Calculated properties

| formula | space group | functional | result |
|---|---|---|---|
| K2TcBr5Cl | I4mm | r²SCAN+rVV10 | average K Bader charge 0.88 e; average Tc Bader charge 1.47 e; average Br Bader charge -0.53 e; average Cl Bader charge -0.60 e |
| monoclinic Ba$_{3}$Mg$_{2}$Zn$_{4}$ | C2/m, no. 12 | r²SCAN | average Ba Bader charge 1.09 e; average Mg Bader charge 1.05 e; average Zn Bader charge -1.34 e |